Simulation summary

* ULa2O6 (#164): MS0 directionally averaged hole effective mass (harmonic mean) 1.784 m₀
* NiPd8In5 (#38): r2SCAN+rVV10 (remark: doubtful: it includes the strain energy of another functional's geometry) formation enthalpy -0.46 eV/atom
* Zr2I5Cl (#38): r2SCAN+D3(BJ) a 6.488 Å, length of lattice vector b 12.79 Å, cell parameter along the c axis 7.230 Å, density 4.720 g/cm^3, mean NN distance 2.777 Å
* CoIn8 (P-62m), +1.5% biaxial strain in the (0001) plane, other dimensions held: r²SCAN DOS within ~0.2 eV of E_F 0.444 states/eV per atom, average of the two in-plane principal stresses (tension taken as positive) 1.540 GPa